Simulation summary

r²SCAN predicts that Ti2FeRh [Fm-3m] has an interband ε2 (0.5 eV) of 41, an interband ε2 (0.75 eV) of 29, an interband ε2 (1 eV) of 25, an interband ε2 (1.25 eV) of 35, an interband ε2 (1.5 eV) of 27 and an interband ε2 (2 eV) of 26. r²SCAN gives Ca$_3$Mg intermetallic [P4/mmm] an interband ε2 (3 eV) of 3.8 and an interband ε2 (5 eV) of 2.8. r²SCAN gives ZrPt$_4$In intermetallic [Cmcm] an interband ε2 (3 eV) of 22 and an interband ε2 (5 eV) of 9.0. r²SCAN gives BaSrPdSi3 [Fmmm] an interband ε2 (0.5 eV) of 36, an interband ε2 (0.75 eV) of 21, an interband ε2 (1 eV) of 19, an interband ε2 (1.25 eV) of 14, an interband ε2 (1.5 eV) of 15 and an interband ε2 (2 eV) of 7.1. r²SCAN predicts that La$_2$IrPtIn$_4$ intermetallic [Amm2] has an interband ε2 (0.5 eV) of 57, an interband ε2 (0.75 eV) of 29, an interband ε2 (1 eV) of 21, an interband ε2 (1.25 eV) of 22, an interband ε2 (1.5 eV) of 21 and an interband ε2 (2 eV) of 22. r2SCAN+rVV10 predicts that the copper telluride CuTe$_3$ [R-3m] has an interband ε2 (0.5 eV) of 112, an interband ε2 (0.75 eV) of 111, an interband ε2 (1 eV) of 85, an interband ε2 (1.25 eV) of 45, an interband ε2 (1.5 eV) of 35 and an interband ε2 (2 eV) of 12. r²SCAN predicts that W$_2$Mo intermetallic [I4/mmm] has an interband ε2 (3 eV) of 25 and an interband ε2 (5 eV) of 25. r²SCAN gives SrPdPtSn$_2$ intermetallic [P4/nmm] an interband ε2 (3 eV) of 4.5 and an interband ε2 (5 eV) of 6.7. r²SCAN predicts that La$_2$PtSn$_3$ intermetallic [Cm] has an interband ε2 (3 eV) of 15 and an interband ε2 (5 eV) of 9.1. r²SCAN predicts that Mg$_5$Pt$_3$ intermetallic [I4/mcm] has an interband ε2 (0.5 eV) of 104, an interband ε2 (0.75 eV) of 58, an interband ε2 (1 eV) of 33, an interband ε2 (1.25 eV) of 23, an interband ε2 (1.5 eV) of 16 and an interband ε2 (2 eV) of 9.5. r²SCAN gives Sr$_2$Ni$_3$RhSn$_4$ intermetallic [P-4m2] an interband ε2 (0.5 eV) of 64, an interband ε2 (0.75 eV) of 54, an interband ε2 (1 eV) of 33, an interband ε2 (1.25 eV) of 23, an interband ε2 (1.5 eV) of 19 and an interband ε2 (2 eV) of 11. r²SCAN gives NiRh$_3$Pt$_4$ intermetallic [I4/mmm] an interband ε2 (0.5 eV) of 180, an interband ε2 (0.75 eV) of 90, an interband ε2 (1 eV) of 57, an interband ε2 (1.25 eV) of 45, an interband ε2 (1.5 eV) of 39 and an interband ε2 (2 eV) of 27. r2SCAN+rVV10 predicts that the silver scandium telluride AgScTe$_3$ [P2$_1$/m] has an interband ε2 (3 eV) of 14 and an interband ε2 (5 eV) of 6.0. r²SCAN predicts that Ni$_2$Al$_5$ intermetallic [C2/c] has an interband ε2 (0.5 eV) of 65, an interband ε2 (0.75 eV) of 47, an interband ε2 (1 eV) of 40, an interband ε2 (1.25 eV) of 38, an interband ε2 (1.5 eV) of 34 and an interband ε2 (2 eV) of 35. r²SCAN predicts that Sr$_2$Pd$_3$PtSn$_4$ intermetallic [P-4m2] has an interband ε2 (3 eV) of 4.8 and an interband ε2 (5 eV) of 7.2. r²SCAN gives La2GeSi3 [Imm2] an interband ε2 (0.5 eV) of 73, an interband ε2 (0.75 eV) of 48, an interband ε2 (1 eV) of 30, an interband ε2 (1.25 eV) of 25, an interband ε2 (1.5 eV) of 22 and an interband ε2 (2 eV) of 16. r²SCAN gives the lanthanum nickel silver germanide La$_2$Ni$_4$AgGe$_3$ [P-4m2] an interband ε2 (0.5 eV) of 70, an interband ε2 (0.75 eV) of 31, an interband ε2 (1 eV) of 22, an interband ε2 (1.25 eV) of 20, an interband ε2 (1.5 eV) of 17 and an interband ε2 (2 eV) of 18. r²SCAN gives PdCu3 [I4/mmm] an interband ε2 (0.5 eV) of 12, an interband ε2 (0.75 eV) of 7.9, an interband ε2 (1 eV) of 11, an interband ε2 (1.25 eV) of 22, an interband ε2 (1.5 eV) of 18 and an interband ε2 (2 eV) of 14. r²SCAN predicts that TaPd$_2$Cu$_2$ intermetallic [C2/m] has an interband ε2 (0.5 eV) of 16, an interband ε2 (0.75 eV) of 17, an interband ε2 (1 eV) of 31, an interband ε2 (1.25 eV) of 31, an interband ε2 (1.5 eV) of 35 and an interband ε2 (2 eV) of 25. r²SCAN gives BNi3Zn [#194] an interband ε2 (0.5 eV) of 74, an interband ε2 (0.75 eV) of 60, an interband ε2 (1 eV) of 45, an interband ε2 (1.25 eV) of 31, an interband ε2 (1.5 eV) of 18 and an interband ε2 (2 eV) of 10. r²SCAN predicts that AgAuZn [Cm] has an interband ε2 (0.5 eV) of 80, an interband ε2 (0.75 eV) of 29, an interband ε2 (1 eV) of 14, an interband ε2 (1.25 eV) of 7.8, an interband ε2 (1.5 eV) of 5.3 and an interband ε2 (2 eV) of 4.9. r²SCAN predicts that YRh3Ga2 [P6/mmm] has an interband ε2 (0.5 eV) of 67, an interband ε2 (0.75 eV) of 41, an interband ε2 (1 eV) of 50, an interband ε2 (1.25 eV) of 33, an interband ε2 (1.5 eV) of 21 and an interband ε2 (2 eV) of 20. r²SCAN predicts that Zr4Os2C [Fd-3m] has an interband ε2 (0.5 eV) of 69, an interband ε2 (0.75 eV) of 55, an interband ε2 (1 eV) of 49, an interband ε2 (1.25 eV) of 38, an interband ε2 (1.5 eV) of 37 and an interband ε2 (2 eV) of 26. r²SCAN predicts that ZrPd$_2$In$_2$ intermetallic [Pmmn] has an interband ε2 (3 eV) of 13 and an interband ε2 (5 eV) of 8.6. r²SCAN predicts that the lanthanum nickel sulfide La$_2$NiS [Cmcm] has an interband ε2 (0.5 eV) of 49, an interband ε2 (0.75 eV) of 32, an interband ε2 (1 eV) of 24, an interband ε2 (1.25 eV) of 18, an interband ε2 (1.5 eV) of 15 and an interband ε2 (2 eV) of 11. r²SCAN predicts that η-Ni$_3$Ti [P6$_3$/mmc] has an interband ε2 (3 eV) of 21 and an interband ε2 (5 eV) of 7.4. r²SCAN gives Ti$_4$Mn$_5$Al intermetallic [P4/mmm] an interband ε2 (0.5 eV) of 86, an interband ε2 (0.75 eV) of 57, an interband ε2 (1 eV) of 38, an interband ε2 (1.25 eV) of 25, an interband ε2 (1.5 eV) of 18 and an interband ε2 (2 eV) of 15. r²SCAN gives the lanthanum nickel palladium antimonide La$_2$Ni$_3$PdSb$_4$ [P-4m2] an interband ε2 (0.5 eV) of 57, an interband ε2 (0.75 eV) of 46, an interband ε2 (1 eV) of 24, an interband ε2 (1.25 eV) of 19, an interband ε2 (1.5 eV) of 18 and an interband ε2 (2 eV) of 16. r²SCAN predicts that the scandium rhodium germanide Sc$_3$Rh$_2$Ge$_4$ [C2/m] has an interband ε2 (3 eV) of 13 and an interband ε2 (5 eV) of 10. r²SCAN predicts that C36 Mg$_2$Th [P6$_3$/mmc] has an interband ε2 (3 eV) of 6.0 and an interband ε2 (5 eV) of 4.1. r²SCAN gives the calcium zinc aluminum silicide CaZn$_2$AlSi [Imm2] an interband ε2 (3 eV) of 20 and an interband ε2 (5 eV) of 6.7. r2SCAN+rVV10 gives MgSnBi2 [I-42d] an interband ε2 (3 eV) of 15 and an interband ε2 (5 eV) of 7.0.